Crystal; Space group; Theory; Bulk modulus [GPa]
Mg3Cd2HgS6; P3m1; PBEsol; 59
NiZnGa; Pmmm; SevenNet-0 (machine-learned potential); 111